First-principles data

Within r²SCAN, a substitutional Hf impurity at the Ta site (HfTa) (site 2 of 3) in Mo4Ta3Ti in P4/mmm (substitution level 1/12) is found to have an electronic density of states near the Fermi level (within about 0.4 eV) of 1.039 states/eV per atom. Pd2SrGeP in I4mm was studied in HSE06, where its electronic density of states near the Fermi level (within about 0.4 eV) equals 0.342 states/eV per atom.